Calculations on Ti-site Hf in TiTaW4 in Cmmm (on 1 of 6 sublattice sites) with r2SCAN+D3(BJ) yield an average DOS within approximately ±0.4 eV of the Fermi level of 0.665 states/eV per atom.

Calculations on PbSnSSe in P2_1/m with TM (remark: doubtful: it includes the strain energy of another functional's geometry) yield a heat of formation of -0.51 eV atom⁻¹.

With HSE06, we obtain for a neutral As-on-Sn antisite in SnAs in I4mm (32-atom cell) an average DOS within approximately ±0.4 eV of the Fermi level of 0.239 states/eV per atom.

With PBEsol, we obtain for Hf4InC2As in P-6m2 a c33 of 274.5 GPa, a c44 of 109.0 GPa, a ν (Hill average) of 0.237, a longitudinal wave velocity of the polycrystalline aggregate of 4.917 km/s, a shear sound speed (polycrystalline) of 2.885 km/s and a θ_D from elastic constants of 375.2 K.